Computed values

Li2CdSi (P2/m) by r²SCAN → volume 16 Å³ per atom